Computed values

1. Si3Ge (P-4m2) with Pb on 6.25% of the Ge sites (7.5×10²⁰ cm⁻³), ordered alloy, periodic array of neutral dopants, at the undoped r2SCAN lattice: DFT-r2SCAN (remark: not checked against measurements) mean linear strain ε_lin if the fixed-cell constraint were released 0.323 %, lattice strain Δc/c₀ at zero stress 0.334 %, lattice strain perpendicular to the c axis upon cell relaxation 0.317 %, relative change in lattice parameter per unit dopant concentration 4.28 Å3, calculated band gap change due to dopant-induced lattice strain alone 0.021 eV
2. monoclinic HfO2(010) film with Mo(110) top and bottom electrodes and 5.6 × 10¹⁴ cm⁻² of extra oxygen, O atom (bonded to 3 Hf at 2.06 to 2.17 Å and 1 Mg at 2.28 Å; bonded to the added Mg; 4.4 Å into the monoclinic HfO2(010) from the electrode's outer plane) at Mg on Hf's site (3.2 Å into the monoclinic HfO2(010) from the electrode's outer plane) in a stack: LAK ΔSCF on r2SCAN geometries (remark: atoms' shifts narrowly missed their lab check; one small model of the interface; the oxide's binding energies are probably too high) Fermi-level-referenced O 1s binding energy (calibrated with one measured line) 530.64 eV
3. polar o-HfO2 with 12.5% of the cations replaced by Ce, epitaxially strained to the (001) plane of the polar phase at 0% biaxial strain, in its own lowest-energy orientation, single Hf28Ce4O64 SQS: HSE06 on r2SCAN+rVV10 geometries (remark: not checked against measurements) energy of the highest filled state with respect to the polar Pca2_1 film's, with the anions as the alignment reference 0.00 eV, E_CBM − E_CBM(polar Pca21 film), aligned at the anions 0.00 eV
4. 4H-SiC (P63mc) with V on 1.56% of the Si sites (7.6×10²⁰ cm⁻³), periodic array of neutral dopants, site beside 4 C (quasi-cubic), at the undoped r2SCAN lattice, site symmetry m, no spin-orbit coupling: HSE06 on r2SCAN geometries (remark: not checked against measurements; another form is close in energy, and other methods may prefer it) dopant-induced VB edge shift (host-core reference) -0.052 eV, valence-band-edge spectral weight after doping 95 %, fraction of the valence band edge state on vanadium 0.9 %, minority-spin VBM minus majority-spin VBM 0.004 eV, doping-induced conduction band edge shift (aligned at the host cores) -0.049 eV, remaining spectral weight at the bottom of the conduction band 64 %
5. alpha-aluminum(III) oxide, C_O-Zn_Al pair, charge state -1, total spin 1, approximate point group C1: PBEsol on HSE06 geometries integrated spin density summed over all Al sites 0.14 electrons, integrated spin density summed over all C sites 1.32 electrons, integrated spin density summed over all O sites 0.44 electrons, integrated spin density summed over all Zn sites 0.10 electrons
6. molybdenum monocarbide in P-6m2, vacancy-assisted Bi migration, replacing molybdenum, with a molybdenum-site vacancy as its partner: optB86b-vdW on r2SCAN geometries (remark: the same calculation in r2SCAN missed its lab check) extrinsic diffusion activation energy (fixed vacancy concentration) 2.26 eV
7. gallium(III) antimonide in F-43m, Ga PKA, [-1 1 0.2] knock-on in a 144-atom cell at 0 K, 4-fold coordinated by Sb, launched 43° from the vector to a bonded neighbour, initial line of flight passing 0.6 Å from the Ga atom 4.3 Å ahead: r2SCAN molecular dynamics (remark: not checked against measurements) stored energy E_stored of the relaxed displacement damage from a primary knock-on atom of 7.57 eV 4.07 eV, stored energy E_stored of the relaxed displacement damage from a primary knock-on atom of 8.29 eV 4.07 eV
8. an adlayer of acac on Ir(100), 1.86 nm² cell, acac: acetylacetonate: RPBE//rev-vdW-DF2 (remark: not checked against measurements) ΔEf per adsorbate at θ = 0.5 nm⁻² (ref. CH4(g), H2O(g), H2(g)) 6.07 eV, ΔEf per adsorbate at θ = 1.1 nm⁻² (ref. CH4(g), H2O(g), H2(g)) 6.06 eV, ΔEf per adsorbate at θ = 1.6 nm⁻² (ref. CH4(g), H2O(g), H2(g)) 6.08 eV, ΔEf per adsorbate at θ = 2.1 nm⁻² (ref. CH4(g), H2O(g), H2(g)) 6.25 eV, ΔEf per adsorbate at θ = 2.7 nm⁻² (ref. CH4(g), H2O(g), H2(g)) 6.35 eV, ΔEf per adsorbate at θ = 3.2 nm⁻² (ref. CH4(g), H2O(g), H2(g)) 6.87 eV
9. barium-doped tetragonal ZrO2 (space group P42/nmc) with Ba on 6.25% of its cation sites and compensating vacancies on 3.12% of its O sites, epitaxially strained to the (111) plane of the polar phase at 0% biaxial strain, in its own lowest-energy orientation, single Zr30Ba2O62 SQS: DFT (LDA) (remark: the same calculation in r2SCAN+rVV10 missed its lab check; the tetragonal cell is distorted, and is tetragonal only on average) energy relative to the polar orthorhombic Pca2_1 film -28.8 meV per formula unit
10. near-interfacial oxygen vacancy in the HfSiO4/Si(001) system, 1.2 Å into amorphous HfSiO4 from interface 2, the lower Si(001) face against HfSiO4, site bonded to 1 Hf + 1 Si: HISS (remark: one site in one model; one charge is only metastable; not converged with the cell's size; a lower structure may be missing; the same calculation in HSE06 missed its lab check) Fermi energy relative to the Si VBM at which charge states +2 and 0 are equally stable -0.01 eV
11. (001)-oriented monoclinic HfO2 between two (111)-oriented TiN electrodes, O atom (bonded to 2 Hf at 2.15 to 2.17 Å and 3 Ti at 2.15 to 2.42 Å; 3.1 Å from the defect's centre; 1.4 Å outside the electrode's outer plane) at interstitial N (1.4 Å outside the electrode's outer plane) in a stack: PBEsol ΔSCF on r2SCAN geometries (remark: atoms' shifts narrowly missed their lab check; one small model of the interface; the shift's zero is unsure by a few tenths of an eV) O 1s XPS chemical shift relative to the average binding energy 3–5.5 Å from the metal electrode in defect-free monoclinic HfO2(001) 0.26 eV, initial-state term of ΔEB(O 1s) relative to the mean EB at 3–5.5 Å from the metal in defect-free monoclinic HfO2(001) 0.81 eV, final-state term of ΔEB(O 1s) relative to the mean EB at 3–5.5 Å from the metal in defect-free monoclinic HfO2(001) -0.55 eV
12. the reaction Ni(C2H4)Cl* → NiCl* + C2H4* on Al-terminated Ni2Al3(10-11): r2SCAN+rVV10//rev-vdW-DF2 (remark: the same calculation in rev-vdW-DF2 missed its lab check; a bond is so stretched that an adsorbate may be little more than its pieces; the barrier may be too low, as DFT didn't follow the whole path) reaction barrier measured from the adsorbed reactant 0.81 eV
13. reaction of Zr(CH3O)2Cl2 with CH3OH to form Zr(CH3O)3Cl and HCl in the gas phase: transition-state theory with Eckart tunneling on PW6B95-D3(BJ)//ωB97X-D3(BJ) (remark: the same calculation in ωB97M-V missed its lab check on rates) log10 of the high-pressure-limit rate constant (cm³ molecule⁻¹ s⁻¹) at 100 °C -16.8, log10 of the high-pressure-limit rate constant (cm³ molecule⁻¹ s⁻¹) at 200 °C -16.3, log10 of the high-pressure-limit rate constant (cm³ molecule⁻¹ s⁻¹) at 300 °C -16.0, log10 of the high-pressure-limit rate constant (cm³ molecule⁻¹ s⁻¹) at 400 °C -15.8
14. near-interface As dangling bond in Al2O3/In0.5Ga0.5As(110) with two As-Ga back bonds and one As-In back bond, 1.1 Å into the In0.5Ga0.5As from interface 2, the lower (110) face of In0.5Ga0.5As against Al2O3, total charge -1, reaction: As-H + H in a bond of the channel → bare As + H2: HISS (remark: one path at one site in one model; the bonds that change differ from those named; not checked against measurements) energy of the transition state relative to the neutral dangling bond alone, H2 in the gas and an electron at the conduction edge of In0.5Ga0.5As 2.05 eV
15. Ga-doped polar orthorhombic Hf0.25Zr0.75O2 (Pca2₁) with Ga on 12.5% of cation sites and charge-compensating vacancies on 3.12% of O sites, fully relaxed, single Zr21Hf7Ga4O62 SQS: r2SCAN+rVV10 (remark: not checked against measurements; the polar phase is strongly distorted) unit-cell parameter a 5.258 Å, cell length b 5.028 Å, cell parameter c 5.070 Å
16. aqueous reaction Si(OH)3-NHSiH3 + F⁻ (Si–N cleavage, SiN_x cluster model), extra explicit waters: 4, etchant: 1 M, mechanism: associative: PBE0-D3(BJ)/SMD//B3LYP-D4 (remark: this method missed its lab check; in ωB97M-V/SMD it lies below a neighboring minimum, so is no barrier from that side) G(TS3, H transfer) − G(isolated reactants) at 25 °C 46.4 kJ/mol, relative Gibbs energy of TS4 (Si-N bond breaking, 25 °C, separated reactants set to zero) 33.4 kJ/mol
17. interstitial Zn in amorphous SrTiO3, charge: +2, configurational average over supercells: r2SCAN+rVV10 on r2SCAN geometries (remark: not checked against measurements; a learned potential made the glass) energy barrier to migrate 10 Å from the most stable site 1.81 eV
18. tetragonal lead(II) titanate in P4mm, vanadium on the Ti site: DFT-r2SCAN unpaired electron count at charge +1 0.0, unpaired electron count at charge 0 1, μ_V in the PAW sphere at defect charge state q = 0 0.94 Bohr magnetons
19. a free-standing (210) film of 8 cation layers cut from antipolar orthorhombic (Pbca) Hf0.5Zr0.5O2, indexed on a 10.0 × 5.2 × 5.1 Å cell, Hf and Zr in alternate planes, with 6 H2O taken up on each face per 73 Å² cell: r2SCAN+rVV10 (remark: not checked against measurements; sensitive to the arrangement of H) ECoN in cation layer 1 (numbered from the side with the higher vacuum level) 6.8, ECoN in cation layer 2 (numbered from the side with the higher vacuum level) 6.8, ECoN in cation layer 3 (numbered from the side with the higher vacuum level) 6.8, ECoN in cation layer 4 (numbered from the side with the higher vacuum level) 6.9, ECoN in cation layer 5 (numbered from the side with the higher vacuum level) 6.9, ECoN in cation layer 6 (numbered from the side with the higher vacuum level) 6.8
20. cubic diindium trioxide, C_O-Ti_In pair, charge state +1, C1 symmetry: RPBE at r2SCAN's lattice length of the defect's C-O bond 1.511 Å
21. amorphous 3:2:1 indium-gallium-zinc oxide, Ga atom (bonded to 4 O at 1.82 to 1.92 Å), quenched sample no. 7, free of defects: r2SCAN with semicore states (remark: such values missed their lab check; a learned potential made the glass) ⁷¹Ga NMR quadrupolar coupling parameter C_Q 22.1 MHz
22. HfO2 in Pca21, Y on Hf's site next to Zr on Hf's site, charge 0, spin 1/2, about C1 symmetry: DD-PBE0 on HSE06 geometries (remark: the electron may be partly the host's own) integrated spin density summed over all Hf sites -0.04 electrons, integrated spin density summed over all O sites 1.04 electrons, integrated spin density summed over all Y sites 0.00 electrons, integrated spin density summed over all Zr sites 0.00 electrons
23. a free-standing (101) film of 8 cation layers cut from polar orthorhombic (Pca21) ZrO2, polar axis c, with 3 × (O replaced by NH) on each face per 37 Å² cell: r2SCAN+rVV10 (remark: not checked against measurements; it may have no barrier to the lower form; only metastable) CN_eff (cation layer 1 from the polarization's positive face) 4.8, CN_eff (cation layer 2 from the polarization's positive face) 6.1, CN_eff (cation layer 3 from the polarization's positive face) 6.3, CN_eff (cation layer 4 from the polarization's positive face) 6.1, CN_eff (cation layer 5 from the polarization's positive face) 6.0, CN_eff (cation layer 6 from the polarization's positive face) 6.6
24. gas-phase dissociation Ru(acac)2(cod) → Ru(acac)2 + cod, acac: acetylacetonato, cod: 1,5-cyclooctadiene: ωB97M-V//ωB97X-D3(BJ) (remark: not checked against measurements) BDE at 0 K 2.26 eV
25. Si diffusion along the Σ13 (510)[001] symmetric tilt grain boundary in bcc Mo: DFT-PBEsol (remark: the same calculation in r2SCAN missed its lab check) segregation energy from the energetically most favorable site in bulk molybdenum (negative if exothermic) -0.92 eV
26. V_Ga near the interface of SiO2 on polar Al0.25Ga0.75N surfaces, 0.8 Å into the Al0.25Ga0.75N from interface 1, the metal face, (0001), of Al0.25Ga0.75N against SiO2, at a site bonded to 3 N + 1 O: DFT-r2SCAN (remark: one site in one model; a metastable level in HSE06; includes a wider rearrangement of the stack; the same calculation in HSE06 missed its lab check) +1/0 trap level above the Al0.25Ga0.75N valence band edge 1.65 eV
27. amorphous 2:1:2 indium-gallium-zinc oxide, Zn atom (bonded to 4 O; 3.63 Å from the defect) at an O vacancy (charge +2; the missing O was bonded to 1 In, 1 Ga and 1 Zn; nearest metals Ga at 1.9 Å, Zn at 2.0 Å, In at 2.6 Å, Ga at 3.3 Å and Ga at 3.3 Å): LAK on r2SCAN geometries (remark: such values missed their lab check; a learned potential made the glass; includes a lasting rearrangement of the glass) ⁶⁷Zn quadrupolar coupling constant C_Q 25.2 MHz
28. an O vacancy near the interface of orthorhombic Hf0.5Zr0.5O2(100) on amorphous Al2O3, 3.4 Å into the amorphous Al2O3 from interface 1, at a site bonded to 3 Al, Fermi level at the VBM of orthorhombic Hf0.5Zr0.5O2, against O2 molecules: DFT-HSE06 (remark: one site in one model; not checked against measurements) formation energy (q = +1) 2.01 eV, formation energy (q = 0) 5.93 eV
29. ordered Sc0.125Al0.875N in Cm, Mn_i, chemically ordered alloy: DFT-HSE06 (remark: a lower state may be missing; less sure for a partly filled d or f shell; the host's gap may be too narrow; this method missed its lab check) trap level Et − Ev (1+/1−) 4.24 eV, trap depth Ec − Et (1+/1−) 1.10 eV
30. the reaction 11/3 Ni2Al3(s) + Ni(acac)2(g) → 4/3 Al2O3(s) + 25/3 NiAl(s) + 13/2 C(s) + 7/2 CH4(g), acac: acetylacetonate: rev-vdW-DF2 (remark: this method missed its lab check, putting depositions too far uphill) electronic contribution to the reaction energy -15.95 eV, ΔG_rxn (200 °C, each gas at 1 bar) -17.18 eV, ΔG_rxn (300 °C, each gas at 1 bar) -17.38 eV, ΔG_rxn (400 °C, each gas at 1 bar) -17.56 eV
31. SiO2 on a 4H-SiC(1-100) substrate, Si atom (bonded to 4 C at 1.88 to 1.91 Å; 3.7 Å from the defect's centre; 1.9 Å into the 4H-SiC from the interface) at interstitial H (charge -1; 5.5 Å into the 4H-SiC from the interface) in a stack: PBEsol ΔSCF on HSE06 geometries (remark: atoms' shifts narrowly missed their lab check; one small model of the interface; the frozen core made Si's shifts 12% too large in test molecules) ΔBE (Si 2p, same atom, with defect minus without) -0.45 eV, Si 2p chemical shift due to initial-state effects, relative to the same atom in the defect-free system -0.44 eV, screening part of the defect-induced Si 2p core-level shift (same atom, with vs. without the defect) -0.01 eV
32. cubic diamond (carbon), Mg_C-H_i pair, total magnetic moment 2 μB for q = +1 and 1 μB for q = 0: DFT-HSE06 (remark: such values missed their lab check) PL FWHM (0 K, electron capture, initial charge +1) 0.20 eV, emission linewidth at 0 K for hole capture by the 0 charge state 0.22 eV